First-principles data

When zinc blende BeO (σij = 0 for all components) is calculated with HSE06 on r2SCAN+rVV10 geometries (remark: not checked against measurements), the energy relative to the wurtzite phase is 15.8 meV per formula unit. When rs-ZnO with 4.17 cation% Na and 4.17 cation% Al (unstressed, disorder represented by a single Zn44Na2Al2O48 quasirandom cell) is calculated with GGA-PBEsol (remark: the same calculation in r2SCAN+rVV10 missed its lab check), the energy relative to the wurtzite phase is 186.1 meV per formula unit.